Computed values

Formula, Symmetry, Method, Remark, Energy of mixing from Cd5S2Se3 and Hg5S2Se3 in the Cm structure [meV/atom]
CdHg4S2Se3, Cm, GGA-PBEsol, -, -3.023
Cd2Hg3S2Se3, Cm, BLYP+D3, doubtful: it includes the strain energy of another functional's geometry, -3.015
Cd4HgS2Se3, Cm, BLYP+D3, doubtful: it includes the strain energy of another functional's geometry, -1.018